Computed values

r2SCAN meta-GGA gives an O atom (bonded to 1 In, 1 Ga and 2 Zn; 2.91 Å from the defect) at an O vacancy holding one H (charge +1; as H on metal; the missing O was bonded to 1 Ga and 2 Zn; nearest metals Zn at 1.8 Å, Zn at 2.6 Å, Ga at 3.5 Å, Zn at 3.6 Å and Zn at 3.6 Å) in amorphous InGaZnO$_{4}$ (remark: such values missed their lab check; a learned potential made the glass; includes a lasting rearrangement of the glass) a C_Q (e²qQ/h) of ¹⁷O of -3.12 MHz and an EFG asymmetry parameter η of 0.36.